Computed values

Formula, Symmetry, expt., Theory, ΔEf [eV per atom]
NdRhBr, R-3m, -, rev-vdW-DF2, -1.21
AlB2-type chromium diboride, -, formation enthalpy = -30 kcal/mol (298 K), r2SCAN, -0.35
In₃Ir₂Sc₃, P-62m, -, r2SCAN, -0.75
CaNb3O6, Immm, -, r2SCAN, -2.88